DFT results

Co₃RuLa₂ (P6₃/mmc, #194) / r²SCAN / elastic constant C33: 188.5 GPa / elastic constant C44: 20.65 GPa / Poisson's ratio (Hill average): 0.394 / longitudinal speed of sound in a polycrystal: 4.012 km/s / transverse speed of sound in a polycrystal: 1.679 km/s / elastic Debye temperature: 221.9 K
Zr₄Mg₃ (P6₃/m, #176) / PBEsol / elastic constant C33: 139.9 GPa / elastic constant C44: 31.30 GPa / Poisson's ratio (Hill average): 0.284 / longitudinal speed of sound in a polycrystal: 5.048 km/s / transverse speed of sound in a polycrystal: 2.773 km/s / elastic Debye temperature: 328.4 K
InSrBa₂ (P4/mmm, #123) / PBEsol / elastic constant C33: 17.23 GPa / elastic constant C44: 12.61 GPa / Poisson's ratio (Hill average): 0.233
AlLaGe₂ (P3̄m1, #164) / HSE06 / elastic constant C33: 120.7 GPa / elastic constant C44: 49.71 GPa / Poisson's ratio (Hill average): 0.307 / longitudinal speed of sound in a polycrystal: 4.483 km/s / transverse speed of sound in a polycrystal: 2.364 km/s / elastic Debye temperature: 276.9 K
InAu₂Y (P6₃/mmc, #194) / PBEsol / elastic constant C33: 174.4 GPa / elastic constant C44: 36.67 GPa / Poisson's ratio (Hill average): 0.339 / longitudinal speed of sound in a polycrystal: 3.693 km/s / transverse speed of sound in a polycrystal: 1.822 km/s / elastic Debye temperature: 220.2 K
MgPt2Zn2Ga2 (R-3m) / PBEsol / elastic constant C33: 199.8 GPa / elastic constant C44: 24.86 GPa / Poisson's ratio (Hill average): 0.358 / longitudinal speed of sound in a polycrystal: 4.153 km/s / transverse speed of sound in a polycrystal: 1.954 km/s / elastic Debye temperature: 261.5 K
PdHf₂Ge₂ (P4/mbm, #127) / PBEsol / elastic constant C33: 227.7 GPa / elastic constant C44: 110.0 GPa / Poisson's ratio (Hill average): 0.283 / longitudinal speed of sound in a polycrystal: 4.730 km/s / transverse speed of sound in a polycrystal: 2.601 km/s / elastic Debye temperature: 335.2 K
Cu₃Sc₃SiGe₂ (P6̄2m, #189) / PBEsol / elastic constant C33: 217.1 GPa / elastic constant C44: 99.18 GPa / Poisson's ratio (Hill average): 0.226 / longitudinal speed of sound in a polycrystal: 6.187 km/s / transverse speed of sound in a polycrystal: 3.681 km/s / elastic Debye temperature: 487.1 K
Al₅Ni₃PtIr (P4mm, #99) / PBEsol / elastic constant C33: 229.9 GPa / elastic constant C44: 116.7 GPa / Poisson's ratio (Hill average): 0.324 / longitudinal speed of sound in a polycrystal: 5.664 km/s / transverse speed of sound in a polycrystal: 2.889 km/s / elastic Debye temperature: 414.2 K
CrMoWC₃ (P3m1, #156) / PBEsol / elastic constant C33: 892.8 GPa / elastic constant C44: 284.4 GPa / Poisson's ratio (Hill average): 0.219 / longitudinal speed of sound in a polycrystal: 8.248 km/s / transverse speed of sound in a polycrystal: 4.946 km/s / elastic Debye temperature: 767.2 K
FeV₃Ti₂ (R3̄m, #166) / HSE06 / elastic constant C33: 333.4 GPa / elastic constant C44: 89.74 GPa / Poisson's ratio (Hill average): 0.318
RhLaBN (P4/nmm, #129) / PBEsol / elastic constant C33: 320.4 GPa / elastic constant C44: 66.99 GPa / Poisson's ratio (Hill average): 0.320 / longitudinal speed of sound in a polycrystal: 5.886 km/s / transverse speed of sound in a polycrystal: 3.029 km/s / elastic Debye temperature: 421.8 K
Cu₂BeSiTe₄ (I4̄2m, #121) / PBEsol / elastic constant C33: 89.84 GPa / elastic constant C44: 39.82 GPa / Poisson's ratio (Hill average): 0.291
NbTiGe (P6̄2m, #189) / PBEsol / elastic constant C33: 245.5 GPa / elastic constant C44: 103.0 GPa / Poisson's ratio (Hill average): 0.290 / longitudinal speed of sound in a polycrystal: 6.236 km/s / transverse speed of sound in a polycrystal: 3.393 km/s / elastic Debye temperature: 446.5 K
Ba4AgZn (P4/mmm) / HISS / elastic constant C33: 26.79 GPa / elastic constant C44: 7.83 GPa / Poisson's ratio (Hill average): 0.232
VNbZrCaO₈ (I4̄m2, #119) / r²SCAN / elastic constant C33: 299.4 GPa / elastic constant C44: 36.48 GPa / energy of mixing from CaZrV2O8 and CaZrNb2O8 in the I-4m2 structure: -14.06 meV/atom / Poisson's ratio (Hill average): 0.350 / longitudinal speed of sound in a polycrystal: 7.132 km/s / transverse speed of sound in a polycrystal: 3.425 km/s
CdHg4Te5 (I-4) / PBEsol / elastic constant C33: 52.49 GPa / elastic constant C44: 20.41 GPa / Poisson's ratio (Hill average): 0.350
ZrSe (P6₃/mmc, #194) / PBEsol / elastic constant C33: 261.9 GPa / elastic constant C44: 146.7 GPa / Poisson's ratio (Hill average): 0.247 / longitudinal speed of sound in a polycrystal: 5.682 km/s / transverse speed of sound in a polycrystal: 3.296 km/s / elastic Debye temperature: 406.2 K
Al₄Ga₄Mg₅ (I4/m, #87) / PBEsol / elastic constant C33: 107.7 GPa / elastic constant C44: 23.15 GPa / Poisson's ratio (Hill average): 0.314 / longitudinal speed of sound in a polycrystal: 5.077 km/s / transverse speed of sound in a polycrystal: 2.642 km/s / elastic Debye temperature: 331.4 K
Cu₂PdY₃ (P4/mmm, #123) / PBEsol / elastic constant C33: 128.0 GPa / elastic constant C44: 38.37 GPa / Poisson's ratio (Hill average): 0.319 / longitudinal speed of sound in a polycrystal: 4.373 km/s / transverse speed of sound in a polycrystal: 2.257 km/s / elastic Debye temperature: 275.5 K
VNbB (I4/mmm, #139) / rVV10+SOC / elastic constant C33: 505.4 GPa / elastic constant C44: 143.8 GPa / Poisson's ratio (Hill average): 0.263 / longitudinal speed of sound in a polycrystal: 7.635 km/s / transverse speed of sound in a polycrystal: 4.333 km/s / elastic Debye temperature: 621.6 K
Zn₂Pt₂Ba (I4/mmm, #139) / PBEsol / elastic constant C33: 132.1 GPa / elastic constant C44: 34.53 GPa / Poisson's ratio (Hill average): 0.372 / longitudinal speed of sound in a polycrystal: 3.463 km/s / transverse speed of sound in a polycrystal: 1.561 km/s / elastic Debye temperature: 192.0 K
Mn₅Nb₄Zr (P4/mmm, #123) / PBEsol / elastic constant C33: 414.7 GPa / elastic constant C44: 56.73 GPa / Poisson's ratio (Hill average): 0.328 / longitudinal speed of sound in a polycrystal: 6.236 km/s / transverse speed of sound in a polycrystal: 3.157 km/s / elastic Debye temperature: 435.3 K
CaZrNb2O8 (I-4m2) / r²SCAN / elastic constant C33: 307.7 GPa / elastic constant C44: 23.10 GPa / Poisson's ratio (Hill average): 0.367 / longitudinal speed of sound in a polycrystal: 6.719 km/s / transverse speed of sound in a polycrystal: 3.075 km/s / elastic Debye temperature: 429.4 K
PbLaSbO₆ (P312, #149) / PBEsol / elastic constant C33: 138.8 GPa / elastic constant C44: 55.81 GPa / Poisson's ratio (Hill average): 0.330 / longitudinal speed of sound in a polycrystal: 5.199 km/s / transverse speed of sound in a polycrystal: 2.622 km/s / elastic Debye temperature: 356.3 K
Pt₂IrNb₃ (P4/mmm, #123) / PBEsol / elastic constant C33: 468.4 GPa / elastic constant C44: 160.1 GPa / Poisson's ratio (Hill average): 0.291 / longitudinal speed of sound in a polycrystal: 5.360 km/s / transverse speed of sound in a polycrystal: 2.911 km/s / elastic Debye temperature: 385.8 K
B₅N₂P₂As (I4̄m2, #119) / PBEsol / elastic constant C33: 432.6 GPa / elastic constant C44: 200.2 GPa / Poisson's ratio (Hill average): 0.161 / Vickers hardness (empirical estimate): 27.21 GPa
In₃La₁₂Mg (P4/mmm, #123) / PBEsol / elastic constant C33: 61.38 GPa / elastic constant C44: 26.30 GPa / Poisson's ratio (Hill average): 0.277
WVTi (P4/nmm, #129) / PBEsol / elastic constant C33: 245.2 GPa / elastic constant C44: 26.96 GPa / Poisson's ratio (Hill average): 0.394 / longitudinal speed of sound in a polycrystal: 4.744 km/s / transverse speed of sound in a polycrystal: 1.981 km/s / elastic Debye temperature: 270.9 K
WLi₂NaO₃F₃ (R3, #146) / PBEsol / elastic constant C33: 96.83 GPa / elastic constant C44: 27.35 GPa / highest zone-centre vibration of the computed cell: 921.6 cm⁻¹ / energy of mixing from Na3WO3F3 and Li3WO3F3 in the R3 structure: -0.823 meV/atom / Poisson's ratio (Hill average): 0.260 / longitudinal speed of sound in a polycrystal: 4.482 km/s
Ru4Ir4Co (I4/mmm) / PBEsol / elastic constant C33: 583.4 GPa / elastic constant C44: 276.4 GPa / Poisson's ratio (Hill average): 0.234 / longitudinal speed of sound in a polycrystal: 6.231 km/s / transverse speed of sound in a polycrystal: 3.670 km/s / elastic Debye temperature: 510.7 K
La₃P₂ (R3̄m, #166) / PBEsol / elastic constant C33: 56.89 GPa / elastic constant C44: 0.99 GPa / Poisson's ratio (Hill average): 0.391